r2SCAN predicts that a largely disordered Mg3W electrode on Al2O3, with 2 O/nm² at the interface (remark: a learned potential made the glass; this method failed its lab check) has an effective workfunction Φ_eff of 3.513 eV.